Crystal & Space group & Case & Theory & Calculated widest DOS gap near the Fermi level E$_{F}$ [eV] & Calculated E$_{gap}$ (HOMO-LUMO) [eV] & expt. \\
\hline
tetragonal TiS$_{2}$ & I4$_{1}$/amd & indium dopant on a titanium site, 1 in 8 & HSE06 & 0.393 & 0.000 & undoped TiS2 (CdI2 type, P-3m1): band gap = 0.3 eV (single crystal) \\
HfSn2S6 & P-3m1 & Br substituting for S (site 1 of 3), 1 in 24 & HSE06+D3(BJ) & 1.770 & 0.000 & - \\